First-principles data

Calculations on a random distribution of Br on the Ru sublattice of Ru (space group #194) (3.1 defects per 100 lattice sites) with GGA-PBEsol yield a typical nearest-neighbour Br–Br separation of 3.65 Å, a typical distance d(Br–Ru) to the closest Ru atom of 2.54 Å and a typical nearest-neighbour Ru–Ru separation of 2.60 Å.